Crystal	Symmetry	Functional	Result
Ga5Al7	C2/m	r2SCAN	interband ε2 (0.5 eV) 344; interband ε2 (0.75 eV) 182; interband ε2 (1 eV) 90; interband ε2 (1.25 eV) 52; interband ε2 (1.5 eV) 30; interband ε2 (2 eV) 13
Pa2H2SeS	P-3m1, #164	r2SCAN	interband ε2 (0.5 eV) 44; interband ε2 (0.75 eV) 32; interband ε2 (1 eV) 23; interband ε2 (1.25 eV) 17; interband ε2 (1.5 eV) 15; interband ε2 (2 eV) 5.7
ErCo12B6	R-3m, #166	r2SCAN	net moment without 4f moments 9.57 μB per formula unit; magnetisation without 4f moments 0.60 T; spin polarisation at Fermi level percent without 4f moments -31
RbBa2CrBr8	P2/m, #10	r²SCAN+U+rVV10	field gradient Vzz (Rb) 1.79 ×10²¹ V/m²; field gradient's asymmetry (Rb) 0.17; quadrupole coupling size (Rb) 5.77 MHz; highest NQR line (Rb) 2.90 MHz; field gradient Vzz (Ba) -7.27 ×10²¹ V/m²; field gradient's asymmetry (Ba) 0.57